Calculated properties

Calculations on In3Te (R-3m) with r2SCAN+rVV10 yield an In 5s electron count per atom (filled states) of 1.3, an occupied In 5s band center relative to the Fermi level of -5.09 eV, an In 5p electron count per atom (filled states) of 1.7, a Te 5s electron count per atom (filled states) of 1.7, an occupied Te 5s band center relative to the Fermi level of -11.62 eV and a Te 5p electron count per atom (filled states) of 4.2. With r2SCAN, we obtain for tetragonal As2 Cr2 H1 Na2 (I4/mmm) a Cr 3d electron count per atom (filled states) of 4.9, an occupied Cr 3d band center relative to the Fermi level of -2.33 eV, an As 4s electron count per atom (filled states) of 1.7, an occupied As 4s band center relative to the Fermi level of -10.89 eV, an As 4p electron count per atom (filled states) of 4.2 and an occupied As 4p band center relative to the Fermi level of -2.69 eV. Calculations on trigonal Ba3 N8 Pu1 Re2 (P-3m1) with r2SCAN yield a Re 5d electron count per atom (filled states) of 4.3, a band center ε_5d − E_VBM of occupied Re states of -4.60 eV, a N 2p electron count per atom (filled states) of 4.1 and a band center ε_2p − E_VBM of occupied N states of -2.67 eV. With r2SCAN, we obtain for cubic Ac2 Ce2 O7 (Fd-3m) an Ac 5f electron count per atom (filled states) of 0.4, a band center ε_5f − E_VBM of occupied Ac states of -1.07 eV, an O 2p electron count per atom (filled states) of 4.7 and a band center ε_2p − E_VBM of occupied O states of -1.29 eV. Calculations on BaPd2Bi2 (P21/m) with r2SCAN+rVV10 yield a Bi 6p electron count per atom (filled states) of 3.6 and an occupied Bi 6p band center relative to the Fermi level of -2.87 eV. Calculations on monoclinic C7H6N2O3S2 (C2/c) with r2SCAN+rVV10 yield a C 2p electron count per atom (filled states) of 2.7, a band center ε_2p − E_VBM of occupied C states of -5.22 eV, a H 1s electron count per atom (filled states) of 0.6, a band center ε_1s − E_VBM of occupied H states of -7.07 eV, an O 2p electron count per atom (filled states) of 4.9 and a band center ε_2p − E_VBM of occupied O states of -3.17 eV. Calculations on monoclinic Cs4 F19 H2 Hf3 Na1 (P2_1/m) with r2SCAN yield a F 2p electron count per atom (filled states) of 5.6 and a band center ε_2p − E_VBM of occupied F states of -1.41 eV. Calculations on Fe15GaAl4 (P4/mmm) with r2SCAN yield a Fe 3d electron count per atom (filled states) of 6.8, an occupied Fe 3d band center relative to the Fermi level of -2.64 eV, a Ga 4s electron count per atom (filled states) of 1.3, an occupied Ga 4s band center relative to the Fermi level of -7.54 eV, a Ga 4p electron count per atom (filled states) of 2.7 and an occupied Ga 4p band center relative to the Fermi level of -4.02 eV. With r2SCAN+rVV10, we obtain for rhombohedral Ge3 Te4 (R-3m) a Ge 4s electron count per atom (filled states) of 1.7, an occupied Ge 4s band center relative to the Fermi level of -7.80 eV, a Ge 4p electron count per atom (filled states) of 2.4, a Te 5s electron count per atom (filled states) of 1.8, an occupied Te 5s band center relative to the Fermi level of -11.18 eV and a Te 5p electron count per atom (filled states) of 4.1. Calculations on monoclinic Sb1 Te3 (C2/m) with r2SCAN+rVV10 yield a Te 5p electron count per atom (filled states) of 4.0 and an occupied Te 5p band center relative to the Fermi level of -3.32 eV. With r2SCAN+U, we obtain for FeGaF5 (Immm) a Fe 3d electron count per atom (filled states) of 6.1, a band center ε_3d − E_VBM of occupied Fe states of -3.10 eV, a Ga 4s electron count per atom (filled states) of 0.4, a band center ε_4s − E_VBM of occupied Ga states of -8.67 eV, a Ga 4p electron count per atom (filled states) of 0.5 and a band center ε_4p − E_VBM of occupied Ga states of -6.33 eV. With r2SCAN, we obtain for Hf2ZrIn3 (Cmmm) an In 5p electron count per atom (filled states) of 2.3 and an occupied In 5p band center relative to the Fermi level of -3.06 eV. With r2SCAN+rVV10, we obtain for rhombohedral C12H24N3O12Sm (R3) a C 2p electron count per atom (filled states) of 2.4, a band center ε_2p − E_VBM of occupied C states of -4.76 eV, an O 2p electron count per atom (filled states) of 4.8 and a band center ε_2p − E_VBM of occupied O states of -2.95 eV. Calculations on Na3HfV2S6 (C2/m) with r2SCAN yield a Hf 5d electron count per atom (filled states) of 2.6, a V 3d electron count per atom (filled states) of 3.7, a band center ε_3d − E_VBM of occupied V states of -1.54 eV, a S 3p electron count per atom (filled states) of 4.9 and a band center ε_3p − E_VBM of occupied S states of -3.31 eV. Calculations on orthorhombic Bi1 K2 Li4 Sb1 (Pmm2) with r2SCAN+rVV10 yield a K 3p electron count per atom (filled states) of 6.0, a band center ε_3p − E_VBM of occupied K states of -14.90 eV, a Bi 6s electron count per atom (filled states) of 1.7, a band center ε_6s − E_VBM of occupied Bi states of -9.85 eV, a Bi 6p electron count per atom (filled states) of 4.8 and a band center ε_6p − E_VBM of occupied Bi states of -1.25 eV. Calculations on tetragonal Cl4 Np1 O1 (I4/m) with r2SCAN+rVV10 yield a Cl 3p electron count per atom (filled states) of 5.1 and a band center ε_3p − E_VBM of occupied Cl states of -1.22 eV. With r2SCAN+rVV10, we obtain for monoclinic Mn2 Se6 Ta1 (C2/m) a Mn 3d electron count per atom (filled states) of 5.3, an occupied Mn 3d band center relative to the Fermi level of -3.76 eV, a Ta 5d electron count per atom (filled states) of 3.7, a Se 4p electron count per atom (filled states) of 4.5 and an occupied Se 4p band center relative to the Fermi level of -3.40 eV. With r2SCAN, we obtain for Heusler YMgZn2 an Y 4d electron count per atom (filled states) of 3.2, an occupied Y 4d band center relative to the Fermi level of -2.09 eV, a Zn 3d electron count per atom (filled states) of 10 and an occupied Zn 3d band center relative to the Fermi level of -7.53 eV. Calculations on orthorhombic Co3 La1 Y1 (Cmcm) with r2SCAN yield a La 5d electron count per atom (filled states) of 2.4, an occupied La 5d band center relative to the Fermi level of -2.38 eV, a La 4f electron count per atom (filled states) of 0.2, an occupied La 4f band center relative to the Fermi level of -1.75 eV, an Y 4d electron count per atom (filled states) of 2.1 and an occupied Y 4d band center relative to the Fermi level of -1.83 eV. Calculations on monoclinic Ir1 La2 Zn1 (P2_1/m) with r2SCAN yield a La 5d electron count per atom (filled states) of 2.4, an occupied La 5d band center relative to the Fermi level of -2.02 eV, a La 4f electron count per atom (filled states) of 0.2, an occupied La 4f band center relative to the Fermi level of -1.78 eV, an Ir 5d electron count per atom (filled states) of 8.1 and an occupied Ir 5d band center relative to the Fermi level of -2.47 eV. With r2SCAN, we obtain for orthorhombic Ag5 Cl2 P1 Se4 (Amm2) an Ag 4d electron count per atom (filled states) of 9.9, a band center ε_4d − E_VBM of occupied Ag states of -3.00 eV, a P 3p electron count per atom (filled states) of 3.0, a Se 4p electron count per atom (filled states) of 4.6, a band center ε_4p − E_VBM of occupied Se states of -2.90 eV and a Cl 3p electron count per atom (filled states) of 5.6. With r2SCAN, we obtain for monoclinic K1 Na3 O5 Ru1 (C2/m) a K 3p electron count per atom (filled states) of 6.0, a band center ε_3p − E_VBM of occupied K states of -12.72 eV, a Ru 4d electron count per atom (filled states) of 5.4, a band center ε_4d − E_VBM of occupied Ru states of -5.14 eV, an O 2p electron count per atom (filled states) of 5.0 and a band center ε_2p − E_VBM of occupied O states of -2.85 eV. With r2SCAN+U+rVV10, we obtain for triclinic C12H24Ba2Cl2N4NiO18 (P-1) an O 2p electron count per atom (filled states) of 4.9, a band center ε_2p − E_VBM of occupied O states of -3.62 eV, a N 2p electron count per atom (filled states) of 3.3, a band center ε_2p − E_VBM of occupied N states of -4.46 eV, a H 1s electron count per atom (filled states) of 0.4 and a band center ε_1s − E_VBM of occupied H states of -6.77 eV. Calculations on Na3TlY2O6 (C2/m) with r2SCAN yield an O 2p electron count per atom (filled states) of 5.0 and a band center ε_2p − E_VBM of occupied O states of -1.24 eV. With r2SCAN, we obtain for monoclinic Au4 In3 Sn3 (Cm) an Au 5d electron count per atom (filled states) of 9.6, an occupied Au 5d band center relative to the Fermi level of -5.26 eV, an In 5s electron count per atom (filled states) of 1.3, an occupied In 5s band center relative to the Fermi level of -5.54 eV, an In 5p electron count per atom (filled states) of 2.0 and an occupied In 5p band center relative to the Fermi level of -3.87 eV. Calculations on monoclinic Gd1 H8 N4 Na1 (C2/c) with r2SCAN yield a Gd 5d electron count per atom (filled states) of 1.2, a band center ε_5d − E_VBM of occupied Gd states of -2.35 eV, a Gd 4f electron count per atom (filled states) of 7.1, a band center ε_4f − E_VBM of occupied Gd states of -2.74 eV, a N 2p electron count per atom (filled states) of 4.4 and a band center ε_2p − E_VBM of occupied N states of -2.76 eV. Calculations on hexagonal Ga2 Hf6 Ni1 (P-62m) with r2SCAN yield a Ga 4p electron count per atom (filled states) of 2.5 and an occupied Ga 4p band center relative to the Fermi level of -2.33 eV. With r2SCAN, we obtain for triclinic Mg2 O8 Se3 (P-1) a Se 4p electron count per atom (filled states) of 2.1, a band center ε_4p − E_VBM of occupied Se states of -4.89 eV, an O 2p electron count per atom (filled states) of 5.0 and a band center ε_2p − E_VBM of occupied O states of -2.79 eV. Calculations on orthorhombic C1 Ge1 Mn2 Zr1 (Cmcm) with r2SCAN yield a Ge 4p electron count per atom (filled states) of 3.2, an occupied Ge 4p band center relative to the Fermi level of -3.86 eV, a C 2p electron count per atom (filled states) of 3.4 and an occupied C 2p band center relative to the Fermi level of -3.99 eV. With r2SCAN, we obtain for ZrNiGa2 (I4mm) a Ga 4p electron count per atom (filled states) of 2.3 and an occupied Ga 4p band center relative to the Fermi level of -3.76 eV. With r2SCAN, we obtain for monoclinic gold(II) sulfate (C2/c) an Au 5d electron count per atom (filled states) of 9.2, a band center ε_5d − E_VBM of occupied Au states of -2.88 eV, a S 3p electron count per atom (filled states) of 1.2, a band center ε_3p − E_VBM of occupied S states of -7.59 eV, an O 2p electron count per atom (filled states) of 4.8 and a band center ε_2p − E_VBM of occupied O states of -4.51 eV. With r2SCAN+U, we obtain for Ac5Mo2O12 (C2/m) an Ac 6d electron count per atom (filled states) of 1.0, an occupied Ac 6d band center relative to the Fermi level of -3.84 eV, an Ac 5f electron count per atom (filled states) of 0.4, an occupied Ac 5f band center relative to the Fermi level of -3.24 eV, a Mo 4d electron count per atom (filled states) of 3.6 and an occupied Mo 4d band center relative to the Fermi level of -4.74 eV.